crystal & space group & case & theory & remark & E$_f$ [eV] \\
\hline
hexagonal HfB$_2$ & P6/mmm & neutral hafnium-site vacancy, removed Hf referred to the pure element & PBEsol on rescaled r2SCAN geometries & not checked against measurements & 5.10 \\